r2SCAN gives Ho3GaO6 (Cmc21) an RMS atomic displacement (O, a axis, 298 K) of 0.077 Å, a √⟨u_b²⟩ of O at 298 K of 0.075 Å and an rms thermal displacement of O atoms parallel to c at 298 K of 0.072 Å. r²SCAN + spin-orbit coupling gives Zr3Ni4Sb2As2 (I-42m) (remark: The undoped crystal's own electrons and holes change the coefficient by 10 μV/K or more up to 10¹⁸ per cm³ at 600 K and up to 10²⁰ at 900 K, and the second set's often at heavier doping and lower temperature too. Those values, of which some even have their sign reversed, hang on the gap, and on giving electrons and holes the same relaxation time. r2SCAN usually makes a gap too narrow. HSE06 gives these bands a gap of 0.75 eV) an intrinsic S at room temperature of -372 μV K⁻¹, an intrinsic S at 600 K of -168 μV K⁻¹ and an intrinsic S at 900 K of -178 μV K⁻¹. r²SCAN+U gives monoclinic CrWO3 (P21/c) a Cr–O nearest-neighbor distance of 1.91 Å and a W–O nearest-neighbor distance of 2.04 Å. r²SCAN + spin-orbit coupling predicts that LiYCu2P2 (P-3m1) (remark: The undoped crystal's own electrons and holes change the coefficient by 10 μV/K or more up to 10²⁰ per cm³ at 300 K, up to 10²¹ at 600 K and up to 10²¹ at 900 K, and the second set's often at heavier doping and lower temperature too. Those values, of which some even have their sign reversed, hang on the overlap, and on giving electrons and holes the same relaxation time. r2SCAN can close a real gap. HSE06 gives these bands no gap) has an intrinsic Seebeck coefficient at room temperature with DOS scattering of -7 μV K⁻¹, an intrinsic Seebeck coefficient at 600 K with DOS scattering of -12 μV K⁻¹ and an intrinsic Seebeck coefficient at 900 K with DOS scattering of -13 μV K⁻¹. r2SCAN gives CaAl2SiO6 (Cc) (at 300 K) an intragrain lattice thermal conductivity along a for a grain size of 100 nm of 4.9 W/m·K, a κ_L along b in a single 100 nm grain of 5.2 W/m·K and a c-axis κ_ph within one 100 nm crystallite of 6.6 W/m·K. r2SCAN gives monoclinic ordered BeSnAs0.5P1.5 (C2) (remark: without LO-TO splitting) a highest phonon wavenumber at q = 0 (without LO–TO splitting) of 562 1/cm. r2SCAN gives tetragonal ZrTi2Ga4 (I4/mmm) a Zr phonon band center of 142 1/cm, a Ti phonon band center of 236 1/cm and a Ga phonon band center of 162 1/cm. r2SCAN predicts that tetragonal Y4Ag3Al (P4/mmm) has a resistivity ρ_a at room temperature of 37 uOhm cm and a resistivity ρ_c at room temperature of 56 uOhm cm.